Calculated properties

Q: What does RPBE ΔSCF on r2SCAN+rVV10 geometries give for a Br atom (bonded to B; one of 3 alike) of gaseous boron tribromide (BBr3) (isolated molecular species)?
A: The E_B(Br 3d5/2) (E_vac = 0, calibrated to one experimental line) is 76.62 eV and the Br 3d5/2 binding energy shift relative to Br bonded to H in gas-phase HBr is -0.74 eV.

Q: What does r2SCAN ΔSCF on r2SCAN+rVV10 geometries give for a Br atom (bonded to Br, and to Ir of the surface) of intact adsorbed Br2 on Ir(111), with a quarter layer of O in fcc hollows (2×2) (coverage 0.98 per nm²) (remark: at best metastable, as a reacted form is lower)?
A: The E_B(Br 3d5/2) (E_F = 0, calibrated to one experimental line) is 68.77 eV.